Calculated properties

According to r2SCAN+rVV10 on rescaled r2SCAN geometries, vacancy-trapped nitrogen in Al (space group No. 225) (vacancies in thermal equilibrium, N₂ partial pressure of 1 bar, neglecting compound formation) (remark: not checked against measurements; a site further from the vacancy may bind it more) has a common logarithm of the equilibrium N-to-host atom ratio in solid solution at 100 °C of -2.2, a common logarithm of the equilibrium N-to-host atom ratio in solid solution at 400 °C of -2.7 and a common logarithm of the equilibrium N-to-host atom ratio in solid solution at 800 °C of -2.8.

According to PBEsol on rescaled r2SCAN geometries, N trapped at a vacancy in V (space group Im-3m) (vacancies in equilibrium, under 1 bar of N2, if no compound forms) (remark: not checked against measurements; run without spin, though r2SCAN would give the crystal moments; a site further from the vacancy may bind it more; beyond the dilute limit, so only a formal value) has a common logarithm of the equilibrium N-to-host atom ratio in solid solution at 100 °C of 4.0, a common logarithm of the equilibrium N-to-host atom ratio in solid solution at 400 °C of 0.5 and a common logarithm of the equilibrium N-to-host atom ratio in solid solution at 800 °C of -1.0.

According to RPBE on rescaled r2SCAN geometries, a N interstitial defect (Nᵢ) in OsAl (space group No. 221) (1 bar N₂ atmosphere, in the absence of compound formation) (remark: not checked against measurements) has a common logarithm of the equilibrium N-to-host atom ratio in solid solution at 100 °C of -25.6, a common logarithm of the equilibrium N-to-host atom ratio in solid solution at 400 °C of -16.1 and a common logarithm of the equilibrium N-to-host atom ratio in solid solution at 800 °C of -11.7.

According to PBEsol on rescaled r2SCAN geometries, interstitial N in Pd2Si (space group P-62m) (under 1 bar each of NH3 and H2, if no compound forms) (remark: not checked against measurements) has a common logarithm of the equilibrium N-to-host atom ratio in solid solution at 100 °C of -37.5, a common logarithm of the equilibrium N-to-host atom ratio in solid solution at 400 °C of -20.2 and a common logarithm of the equilibrium N-to-host atom ratio in solid solution at 800 °C of -12.0.